DFT results

crystal; system; method; remark; film energy relative to the polar orthorhombic phase (Pca2_1) film [meV per formula unit]
beryllium-doped Hf0.5Zr0.5O2, antipolar orthorhombic phase (Pbca), 3.12% of cation sites doped, 1.56% of oxygen sites vacant as compensation; lattice-matched to the polar phase's (001) plane under -2% biaxial strain, own minimum-energy orientation, cation disorder from a single Zr16Hf15BeO63 SQS; DFT-r2SCAN; not checked against measurements; -33.6
tetragonal (P42/nmc) HfO2 with Sr on 6.25% of the cation sites and compensating vacancies on 3.12% of the O sites; clamped to the polar phase's (111) plane at +2% biaxial strain, in its own lowest orientation, one quasi-random Hf30Sr2O62 cell; HSE06 on r²SCAN+rVV10 geometries; "the same calculation in r2SCAN+rVV10 missed its lab check; the polar phase is strongly distorted; the tetragonal cell is distorted, and is tetragonal only on average"; -16.5